Computed values

| formula | method | remark | permeation barrier through the sheet from the upper side, relative to the adsorption site where the atom lands [eV] | penetration barrier from below, relative to the landing site [eV] |
|---|---|---|---|---|
| one Ir atom on free-standing monolayer GaSe with one Se vacancy in the upper face | HSE06+rVV10 on r2SCAN+rVV10 geometries | not checked against measurements; a trap on the path costs more to leave; from below, a trap on the path costs more to leave; assumes that the spin changes freely; leaving the opening costs more | 4.09 | 0.15 |